{"compound": "Hf3Lu4O12", "space_group": "P-1", "method": "r2SCAN", "remark": "with a line 71% as strong at 392 cm⁻¹", "Raman shift of the strongest line from 120 to 400 cm⁻¹ [cm⁻¹]": 373}
{"compound": "monoclinic O3Sm2", "method": "r2SCAN", "remark": "with a line 80% as strong at 378 cm⁻¹", "Raman shift of the strongest line from 120 to 400 cm⁻¹ [cm⁻¹]": 261}
{"compound": "HRbSn", "space_group": "P21/m", "method": "r2SCAN+rVV10", "remark": "with a line 79% as strong at 142 cm⁻¹", "Raman shift of the strongest line from 120 to 400 cm⁻¹ [cm⁻¹]": 149}
{"compound": "SrCa(O2)2", "space_group": "C2", "method": "r2SCAN", "remark": "with a line 77% as strong at 272 cm⁻¹", "Raman shift of the strongest line from 120 to 400 cm⁻¹ [cm⁻¹]": 302}
{"compound": "BaGeO6W", "space_group": "P312", "method": "r2SCAN", "remark": "with a line 86% as strong at 315 cm⁻¹", "Raman shift of the strongest line from 120 to 400 cm⁻¹ [cm⁻¹]": 187}
{"compound": "FGaO", "space_group": "Pmn21", "method": "r2SCAN", "remark": "with a line 77% as strong at 176 cm⁻¹", "Raman shift of the strongest line from 120 to 400 cm⁻¹ [cm⁻¹]": 288}
{"compound": "SmGaO3", "space_group": "Pnma", "method": "r2SCAN", "remark": "with a line 99% as strong at 237 cm⁻¹", "Raman shift of the strongest line from 120 to 400 cm⁻¹ [cm⁻¹]": 275}
{"compound": "Cd2Hg2MgTe5", "space_group": "Cm", "system": "window: 120 400", "method": "r2SCAN", "remark": "with a line 95% as strong at 128 cm⁻¹", "Raman shift of the strongest line from 120 to 400 cm⁻¹ [cm⁻¹]": 150}
{"compound": "O7Sc2Ti2", "space_group": "C2/m", "method": "r2SCAN", "remark": "with a line 70% as strong at 215 cm⁻¹", "Raman shift of the strongest line from 120 to 400 cm⁻¹ [cm⁻¹]": 334}
{"compound": "Cd2O7P2", "space_group": "P-1", "method": "r2SCAN+rVV10", "remark": "with a line 67% as strong at 386 cm⁻¹", "Raman shift of the strongest line from 120 to 400 cm⁻¹ [cm⁻¹]": 153}
{"compound": "ErLiO2", "space_group": "P21/c", "method": "r2SCAN", "remark": "with a line 99% as strong at 396 cm⁻¹", "Raman shift of the strongest line from 120 to 400 cm⁻¹ [cm⁻¹]": 185}
{"compound": "AgF6S16Sb", "space_group": "C2/c", "method": "r2SCAN+rVV10", "remark": "with a line 87% as strong at 155 cm⁻¹", "Raman shift of the strongest line from 120 to 400 cm⁻¹ [cm⁻¹]": 228}